At the DFT-r2SCAN level, calcite-type AlBO3 (R-3c) shows a splitting of the top two valence bands of 0.00 eV.
According to r²SCAN+rVV10, Rb<sub>2</sub>Sc<sub>2</sub>HfTe<sub>6</sub> (No. 12) has a splitting of the top two valence bands of 0.00 eV.